First-principles data

r2SCAN predicts that V_O + 2 H near the a-HfO2/a-SiO2 interface (d_int = 0.8 Å (in a-SiO2, from interface #1)) (remark: one site in one model; shallow levels aren't counted; the passivant doesn't stay bonded at the defect) has a stable charge state at the a-HfO2 VBM of 4 e and an equilibrium charge state at E_F = E_C in a-HfO2 of 0.00 e.